Computed values

Q: What does DFT-r2SCAN give for one impact of a neutral 35 eV Ar atom on reconstructed, unterminated β-Si₃N₄(0001) slab (incident along the normal, aimed at a point 0.1 Å from the highest Si atom, on a line that passes 0.10 Å from Si 0.6 Å below the top and 1.66 Å from N at the top, slab at 0 K, at the moment of the greatest force on the projectile) (remark: not checked against measurements; one trajectory, not a mean)?
A: The potential energy (relative to the slab at rest and the projectile far away) is 19.60 eV.

Task: estimate the r²SCAN+rVV10 on r²SCAN geometries result for one impact of a neutral 25 eV Ar atom on Si(100)-(2×1), with one Cl on each dimer atom, after 6.8 exchanges per nm² of Cl for F (incident along the normal, on a line that passes 1.31 Å from Si 2.5 Å below the top and 0.63 Å from Si 3.8 Å below the top, slab at 0 K, at the moment of the greatest force on the projectile) (remark: not checked against measurements; one trajectory, not a mean).
Answer: potential energy (relative to the slab at rest and the projectile far away) 10.04 eV

Q: What does DFT-r2SCAN give for one impact of a neutral 25 eV Ar atom on α-quartz SiO₂(0001) with 9.7 geminal silanols per nm², after adding 5.6 HCl per nm² (incident along the normal, on a line that passes 1.41 Å from Cl 2.6 Å above the top and 1.92 Å from H 2.7 Å above the top, slab at 0 K, at the moment of the greatest force on the projectile) (remark: not checked against measurements; one trajectory, not a mean)?
A: The potential energy (relative to the slab at rest and the projectile far away) is 5.79 eV.

Q: What does r²SCAN+rVV10 on r²SCAN geometries give for one impact of a neutral 35 eV Ar atom on rearranged form of amorphous Al2O3 with F (incident along the normal, on a line that passes 1.32 Å from F 0.7 Å above the top and 1.45 Å from Al 0.5 Å below the top, slab at 0 K, at the moment of the greatest force on the projectile) (remark: not checked against measurements; one trajectory, not a mean; a learned potential made the glass)?
A: The potential energy (relative to the slab at rest and the projectile far away) is 10.50 eV.